DFT results

Y2NaPS2 [#164], neutral S vacancy, μ_S at the S-rich limit by r²SCAN => formation enthalpy 4.53 eV
perovskite BaZrS3 [Pnma], elements: metals by r²SCAN+rVV10 => lowest energy change on exchanging the positions of two dissimilar atoms 3.81 eV